With r2SCAN+rVV10, we obtain for tetragonal (P42/nmc) ZrO2 with Ca on 6.25% of the cation sites and Mo on 6.25% of the cation sites (stress-free, one quasi-random Zr28Ca2Mo2O64 cell) an effective coordination number of Ca of 7.7, an average bond length lav of Ca of 2.359 angstrom, an effective coordination number of Zr of 6.6, an average bond length lav of Zr of 2.150 angstrom, an effective coordination number of Mo of 4.1 and an average bond length lav of Mo of 1.806 angstrom.
Calculations on a Ga atom (neighbours O at 1.83, 1.83 and 1.86 Å; H at 1.56 Å; nearest metal Ga at 3.13 Å; 1.56 Å from the defect) at an O vacancy holding one H (charge +1; as H on metal; the missing O was bonded to 2 In and 2 Ga; nearest metals Ga at 1.6 Å, In at 2.2 Å, In at 2.3 Å, Ga at 2.6 Å and Ga at 3.6 Å) in amorphous ternary oxide containing indium and gallium in a mole ratio of 1 to 1 with r2SCAN ΔSCF (remark: not checked against measurements; a learned potential made the glass; without the cell's charged background, about 0.2 eV higher per unit of positive charge) yield a Ga 2p XPS binding energy shift vs. the mean over Ga atoms in the defect-free film of 0.04 eV.
With rev-vdW-DF2, we obtain for Ru(CO)5* → Ru(CO)4* + CO* on Al-terminated RuAl(100) with 3.1 CH3CH(CH2)CH3 nm⁻² preadsorbed (1.61 nm² of surface per periodic cell) (remark: this method missed its lab check on clean surfaces' barriers) a forward barrier Ea,fwd, referenced to the adsorbed reactant of 0.88 eV, a transition-state energy relative to the gas-phase reactant of -0.83 eV and a change in transition-state energy from the clean surface, with both energies relative to the gas of 1.07 eV.
With LC-ωPBE, we obtain for a •Si≡C_3 centre near the polar-face 4H-SiC/SiO2 interface (0.8 Å into the 4H-SiC from interface 1, the Si face, (0001), of 4H-SiC against SiO2, total charge 0, reaction: Si• + H2S → Si-SH + H) (remark: one path at one site in one model; not checked against measurements) a reaction energy (negative = exothermic) of 1.56 eV.
Calculations on a Sn_Al center in Mo3Al in Pm-3n (chemical potentials bounded by the elemental phases or spontaneous vacancy formation, competing compounds not considered) with r²SCAN (remark: not checked against measurements) yield a dissolution energy of Sn from bulk Sn (Mo-rich) of 0.14 eV and a dissolution energy of Sn from bulk Sn (Al-rich) of 1.17 eV.
With HSE06 at r2SCAN's lattice, we obtain for a nearest-neighbor O_i–O_i pair in cubic yttrium oxide (q = 0, point group C1) a d_min(O–O) at the defect of 1.440 angstrom and a bond length O–O, 2nd shortest at the defect of 1.447 angstrom.
With optB88-vdW//rev-vdW-DF2, we obtain for the reaction SiH4* → SiH3* + H* on Si-terminated PtSi(011) (axes b < a < c) precovered with 5.7 F per nm² (1.58 nm² cell) (remark: the same calculation in rev-vdW-DF2 missed its lab check on clean surfaces' barriers; the surface itself rearranges; the layer rearranges into a lower form than its reference; it may split as it lands; the layer has a lower arrangement that the search missed; counts from the reactant's rearranged layer) a forward barrier Ea,fwd, referenced to the adsorbed reactant of 0.60 eV.
Calculations on the elementary step HCOOH* + F* ⟶ HCOO* + HF* on F-precovered Ir(211) at 12.8 F per nm² (1.09 nm² of surface per periodic cell) with harmonic transition-state theory on RPBE//rev-vdW-DF2 (remark: the layer rearranges into a higher form than its reference, and a lower one may exist; an adsorbed state may be short-lived) yield a log10 of the reverse rate coefficient in s⁻¹ per surface site at 300 °C, for unit coverages of the reacting species of 11.1.
Calculations on the band of the bend of OH bonded to Mg and Si (mixed with the motion of the slab's own bonds; one mode per cell) at the reacting site after the step Mg-O-H* + Hf(NMe2)4 → Mg-O-Hf(NMe2)3* + HNMe2 (earlier: MgCp2 binds at O-H and loses Cp as CpH, then H2O replaces the grafted group's Cp with OH, releasing CpH) on α-cristobalite SiO2(101) with a single-silanol density of 4.9 nm⁻² (cell covering 1.6 square nanometres) with r2SCAN+rVV10 (remark: not checked against measurements; the product may have lower forms) yield an integrated IR absorption intensity per cell, polarised along the surface normal of 99 km/mol.
Calculations on a W_C center in silicon carbodiimide nitride in Aea2 with HSE06 (remark: spin-orbit coupling matters here, and is left out; less sure for a partly filled d or f shell; the host's gap may be too narrow) yield a (2+/+) thermodynamic transition level above the valence band edge of 1.86 eV, a (2+/+) thermodynamic transition level below the conduction band edge of 3.92 eV, a (+/0) thermodynamic transition level above the valence band edge of 2.43 eV, a (+/0) thermodynamic transition level below the conduction band edge of 3.35 eV, a (0/−) thermodynamic transition level above the valence band edge of 2.94 eV and a (0/−) thermodynamic transition level below the conduction band edge of 2.84 eV.
With binary-encounter-Bethe (BEB) theory on G0W0 levels//ωB97X-D3(BJ), we obtain for gaseous Nb(SH) (name: (sulfanyl)niobium) (remark: not checked against measurements) a total electron-impact ionization cross section Q_ion(8 eV) of 0.403 Å², a total electron-impact ionization cross section Q_ion(10 eV) of 1.60 Å², a total electron-impact ionization cross section Q_ion(12 eV) of 3.22 Å², a total electron-impact ionization cross section Q_ion(15 eV) of 5.40 Å², a total electron-impact ionization cross section Q_ion(20 eV) of 8.05 Å² and a total electron-impact ionization cross section Q_ion(30 eV) of 10.8 Å².
Calculations on one O atom on free-standing graphene with a divacancy with r2SCAN+rVV10 (remark: not checked against measurements; roughly relaxed, and needn't be a minimum or a saddle) yield an energy relative to the gas-phase atom at the neck of the widest pore of -5.41 eV.